First-principles data

[HSE06] SnZn4S5 in No. 44, constrained to the SnZn4Se5 lattice (remark: doubtful: the cells may differ in a second way, such as a distortion that only some of them made, so their differences needn't come from the stated change): computed band-gap energy = 2.31 eV
[HSE06] NbRu4Al3 in No. 47: computed band-gap energy = 0.00 eV
[sX-LDA] In6PSb5 in P3m1, on the lattice of Ga6PSb5: computed band-gap energy = 0.00 eV
[HSE06] LiHg2TlSe2O2 in No. 5 (remark: doubtful): computed band-gap energy = 0.27 eV
[LDA] Ba2SbBr in P4/mmm: computed band-gap energy = 0.00 eV
[LAK] VGaRu2 in No. 123: computed band-gap energy = 0.00 eV
[HISS] Ge5C in No. 4, +1.5% strain applied along the [010] axis (remark: doubtful: it relaxed to a cell whose proportions differ from the given one's by over 8%): computed band-gap energy = 0.00 eV
[MN15-L] Zn3Se2Te in No. 44, +3% (001) biaxial strain, out-of-plane dimension fixed: computed band-gap energy = 1.58 eV
[HSE06] YSc2Al6 in P6/mmm: computed band-gap energy = 0.00 eV
[BLYP] TiRuTe in No. 216, constrained to the TiFeTe lattice: computed band-gap energy = 0.80 eV
[LDA (VWN)] V2CGe in No. 160: computed band-gap energy = 0.00 eV; vs experiment: V2CGe (MAX phase, P63/mmc): band gap = 0 eV (a metal, no gap)
[r²SCAN] CoPdCu2In in No. 156, constrained to the CoPdAu2In lattice: computed band-gap energy = 0.00 eV
[r2SCAN+D3(BJ)-ATM] Mg2HfO4 in No. 74: computed band-gap energy = 4.86 eV
[r²SCAN] K3OCl in P4/mbm: computed band-gap energy = 1.58 eV
[HSE06] Sc2GeSe in No. 166: computed band-gap energy = 0.00 eV
[HSE06] Cu2TlInSe4 in I-4: computed band-gap energy = 0.15 eV